Compound; Symmetry; Method; Result
CaPdIn; Pnma, no. 62; r2SCAN; "field gradient Vzz (Ca) 1.43 ×10²¹ V/m²; field gradient's asymmetry (Ca) 0.04; quadrupole coupling size (Ca) 1.42 MHz; highest NQR line (Ca) 0.303 MHz; field gradient Vzz (In) -8.37 ×10²¹ V/m²; field gradient's asymmetry (In) 0.11"
Ca₂LaRhPt₂Pb₃; Amm2, no. 38; r2SCAN; "field gradient Vzz (Ca) 0.72 ×10²¹ V/m²; field gradient's asymmetry (Ca) 0.12; quadrupole coupling size (Ca) 0.708 MHz; highest NQR line (Ca) 0.151 MHz; field gradient Vzz (La) -2.89 ×10²¹ V/m²; field gradient's asymmetry (La) 0.84"
LaNi₂Si; Cmcm, no. 63; r2SCAN; "field gradient Vzz (La) -6.26 ×10²¹ V/m²; field gradient's asymmetry (La) 0.79; quadrupole coupling size (La) 31.2 MHz; highest NQR line (La) 6.24 MHz; field gradient Vzz (Si) 0.44 ×10²¹ V/m²; field gradient's asymmetry (Si) 0.43"
GdAg₆O₈Cl; Fm3̄m, no. 225; r2SCAN; "field gradient Vzz (Ag) 4.07 ×10²¹ V/m²; field gradient's asymmetry (Ag) 0.56; field gradient Vzz (Gd) 0.00 ×10²¹ V/m²; field gradient Vzz (Cl) 0.00 ×10²¹ V/m²; field gradient Vzz (O) -12.3 ×10²¹ V/m²; field gradient's asymmetry (O) 0.00"
LaPdBeN; P4/nmm, no. 129; r2SCAN; "field gradient Vzz (La) -5.60 ×10²¹ V/m²; field gradient's asymmetry (La) 0.00; quadrupole coupling size (La) 27.9 MHz; highest NQR line (La) 5.98 MHz; field gradient Vzz (Be) -0.86 ×10²¹ V/m²; field gradient's asymmetry (Be) 0.00"
Hf₂Zr₃In₃; Immm, no. 71; r2SCAN; "field gradient Vzz (Hf) 5.59 ×10²¹ V/m²; field gradient's asymmetry (Hf) 0.62; quadrupole coupling size (Hf) 456 MHz; highest NQR line (Hf) 93.7 MHz"
KAgScTe₃; P2₁/m, no. 11; r²SCAN+rVV10; "field gradient Vzz (K) -0.47 ×10²¹ V/m²; field gradient's asymmetry (K) 0.18; quadrupole coupling size (K) 0.692 MHz; highest NQR line (K) 0.348 MHz; field gradient Vzz (Ag) -3.68 ×10²¹ V/m²; field gradient's asymmetry (Ag) 0.14"
Fe₂Pt₈Zn; C2/m, no. 12; r2SCAN; "field gradient Vzz (Fe) -1.00 ×10²¹ V/m²; field gradient's asymmetry (Fe) 0.56; field gradient Vzz (Zn) -1.94 ×10²¹ V/m²; field gradient's asymmetry (Zn) 0.03; quadrupole coupling size (Zn) 5.72 MHz; highest NQR line (Zn) 1.72 MHz"
In₂AlSbSe₆; C2/c, no. 15; r²SCAN+rVV10; "field gradient Vzz (In) -12.6 ×10²¹ V/m²; field gradient's asymmetry (In) 0.28; quadrupole coupling size (In) 236 MHz; highest NQR line (In) 39.1 MHz; field gradient Vzz (Al) -2.10 ×10²¹ V/m²; field gradient's asymmetry (Al) 0.09"
Cs₂HgS₂; Pbam, no. 55; r²SCAN+rVV10; "field gradient Vzz (Cs) 8.14 ×10²¹ V/m²; field gradient's asymmetry (Cs) 0.20; quadrupole coupling size (Cs) 0.675 MHz; highest NQR line (Cs) 0.144 MHz; field gradient Vzz (S) 15.9 ×10²¹ V/m²; field gradient's asymmetry (S) 0.02"
LiRaFeF₆; P312, no. 149; r²SCAN+U; "field gradient Vzz (Fe) -0.51 ×10²¹ V/m²; field gradient's asymmetry (Fe) 0.00; field gradient Vzz (F) 5.61 ×10²¹ V/m²; field gradient's asymmetry (F) 0.01"
La₃RuZn; P1̄, no. 2; r2SCAN; "field gradient Vzz (Ru) -11.4 ×10²¹ V/m²; field gradient's asymmetry (Ru) 0.64; quadrupole coupling size (Ru) 126 MHz; highest NQR line (Ru) 35.5 MHz; field gradient Vzz (Zn) -1.24 ×10²¹ V/m²; field gradient's asymmetry (Zn) 0.81"
YRh₂Ge₂; P4/nmm, no. 129; r2SCAN; "field gradient Vzz (Y) 2.32 ×10²¹ V/m²; field gradient's asymmetry (Y) 0.00"
cavoite (CaV₃O₇); -; r²SCAN+U; "field gradient Vzz (Ca) -2.41 ×10²¹ V/m²; field gradient's asymmetry (Ca) 0.95; quadrupole coupling size (Ca) 2.38 MHz; highest NQR line (Ca) 0.460 MHz"
PdPtS2; Pmmm; r2SCAN; "field gradient Vzz (S) -3.11 ×10²¹ V/m²; field gradient's asymmetry (S) 0.99; quadrupole coupling size (S) 5.21 MHz; highest NQR line (S) 3.00 MHz"
CaLa2GeN; P4/mmm; r2SCAN; "field gradient Vzz (N) 2.15 ×10²¹ V/m²; field gradient's asymmetry (N) 0.00; quadrupole coupling size (N) 1.06 MHz; highest NQR line (N) 0.798 MHz"